Simulation summary

rev-vdW-DF2 predicts that an ordered monolayer of the carboxylic acid C8H8O2 (R-COOH → RCOO* + ½ H2, R = benzyl) on adsorbate-free TiN(100) (surface density 4.48 molecules per nm², 2 in each cell) (remark: this kind of calculation missed its lab check) has a height of the monolayer's topmost atom above that of the uncoated surface, excluding hydrogen atoms of 7.5 Å.

rev-vdW-DF2 gives an ordered monolayer of the carboxylic acid C7HF5O2 (R-COOH → RCOO* + ½ H2, R = pentafluorophenyl) on (111) face of bare platinum (surface density 3.75 molecules per nm², 2 in each cell) (remark: this kind of calculation missed its lab check) a height of the monolayer's topmost atom above that of the uncoated surface, excluding hydrogen atoms of 8.3 Å.

rev-vdW-DF2 gives an ordered monolayer of the carboxylic acid C12H24O3 (R-COOH → RCOO* + ½ H2, R = 11-hydroxyundecyl) on (111) face of bare rhodium (surface density 4.6 molecules per nm², 2 in each cell) (remark: this kind of calculation missed its lab check) a height of the monolayer's topmost atom above that of the uncoated surface, excluding hydrogen atoms of 14.7 Å.

rev-vdW-DF2 gives an ordered monolayer of the phosphonic acid C10H6F17O3P (R-PO(OH)2 → RPO3H* + H*, R = 1H,1H,2H,2H-perfluorodecyl, H* on a surface anion) on unpassivated (101̄0) face of wurtzite ZnO (surface density 2.98 molecules per nm², 1 in each cell) (remark: this kind of calculation missed its lab check) a height of the monolayer's topmost atom above that of the uncoated surface, excluding hydrogen atoms of 14.2 Å.

rev-vdW-DF2 predicts that an ordered monolayer of the carboxylic acid C19H38O2 (R-COOH → RCOO* + H*, R = octadecyl, H* on a surface anion) on uncovered (110) surface of SnO₂ with the rutile structure (surface density 2.33 molecules per nm², 1 in each cell) (remark: this kind of calculation missed its lab check; sensitive to the slab's thickness) has a height of the monolayer's topmost atom above that of the uncoated surface, excluding hydrogen atoms of 11.4 Å.

rev-vdW-DF2 gives an ordered monolayer of the phosphonic acid C10H6F17O3P (R-PO(OH)2 → RPO3H* + H*, R = 1H,1H,2H,2H-perfluorodecyl, H* on a surface anion) on uncovered (110) surface of GeO₂ with the rutile structure (surface density 3.74 molecules per nm², 2 in each cell) (remark: this kind of calculation missed its lab check; sensitive to the slab's thickness; a proton has passed between the heads, so the equation gives their average form) a height of the monolayer's topmost atom above that of the uncoated surface, excluding hydrogen atoms of 14.6 Å.

rev-vdW-DF2 predicts that an ordered monolayer of the phosphonic acid C18H39O3P (R-PO(OH)2 → RPO3* + H2, R = octadecyl) on (111) face of bare iridium (surface density 3.93 molecules per nm², 1 in each cell) (remark: this kind of calculation missed its lab check) has a height of the monolayer's topmost atom above that of the uncoated surface, excluding hydrogen atoms of 19.2 Å.

rev-vdW-DF2 predicts that an ordered monolayer of the carboxylic acid C13H26O2 (R-COOH → RCOO* + ½ H2, R = dodecyl) on bare W(110) (4.72 molecules per nm², 1 per cell) (remark: this kind of calculation missed its lab check; a carboxylate has bent over, and binds through its carbon too) has a height of the monolayer's topmost atom above that of the uncoated surface, excluding hydrogen atoms of 14.4 Å.

rev-vdW-DF2 gives an ordered monolayer of the phosphonic acid C4H11O3P (R-PO(OH)2 → RPO3H* + H*, R = butyl, H* on a surface anion) on adsorbate-free GaN(101̄0) (surface density 3.04 molecules per nm², 1 in each cell) (remark: this kind of calculation missed its lab check; protons moved, so the layer isn't quite the equation's product) a height of the monolayer's topmost atom above that of the uncoated surface, excluding hydrogen atoms of 5.4 Å.

rev-vdW-DF2 predicts that an ordered monolayer of the phosphonic acid C6H2F5O3P (R-PO(OH)2 → RPO3H* + ½ H2, R = pentafluorophenyl) on (111) face of bare silver (surface density 3.47 molecules per nm², 2 in each cell) (remark: this kind of calculation missed its lab check) has a height of the monolayer's topmost atom above that of the uncoated surface, excluding hydrogen atoms of 7.7 Å.

rev-vdW-DF2 gives an ordered monolayer of the thiol C6H6S (R-SH → RS* + H*, R = phenyl, H* on a surface anion) on bare hexagonal La2O3(0001) (2.99 molecules per nm², 2 per cell) (remark: this kind of calculation missed its lab check; includes a rearrangement of the surface) a height of the monolayer's topmost atom above that of the uncoated surface, excluding hydrogen atoms of 4.4 Å.

rev-vdW-DF2 gives an ordered monolayer of the thiol C2H6S (R-SH → RS* + ½ H2, R = ethyl) on adsorbate-free RuAl(110) (surface density 3.19 molecules per nm², 2 in each cell) (remark: this kind of calculation missed its lab check; r2SCAN+rVV10's magnetism here may be an artefact) a height of the monolayer's topmost atom above that of the uncoated surface, excluding hydrogen atoms of 4.1 Å.